MnSn2O6 (P42/mnm) by r²SCAN → mass per unit volume 6.45 g/cm³, formation energy with respect to competing phases 44 meV per atom, energy of cohesion 4.85 eV atom⁻¹
(11-1) Sc5Ge2 surface (C2/c) by r²SCAN → work function 3.4 eV